Calculated properties

reduced-density amorphous InGaZnO4 (ρ = 5.53 g cm⁻³), In atom (neighbours O at 2.05, 2.06, 2.08 and 2.09 Å; nearest metal In at 3.21 Å; 2.26 Å from the defect) at an O vacancy (charge +1; the missing O was bonded to 1 In, 1 Ga and 1 Zn; nearest metals Ga at 1.7 Å, Zn at 1.9 Å, In at 2.3 Å, Ga at 2.8 Å and Ga at 3.3 Å) | r2SCAN meta-GGA (remark: not checked against measurements; a learned potential made the glass; this method's Ga and In couplings were 30 to 70% too small in two measured radicals; the isotropic part lacks core polarization; this form is never the stable one in HSE06) | isotropic ¹¹⁵In HFCC: 172 MHz | smallest-magnitude principal value of the ¹¹⁵In hyperfine tensor: 164 MHz | second-strongest principal hyperfine coupling to the indium-115 nucleus: 165 MHz | largest-magnitude eigenvalue of the In-115 hyperfine matrix: 188 MHz